DFT results

| crystal | symmetry | theory | ρ$_{calc}$ [g/cm^3] | ΔE vs. competing phases [meV per atom] | atomization energy per atom [eV/atom] | density of states at the Fermi energy [per eV per atom] |
|---|---|---|---|---|---|---|
| Y2PtTl | P21/m | r2SCAN meta-GGA | 9.64 | 21 | 4.91 | 0.48 |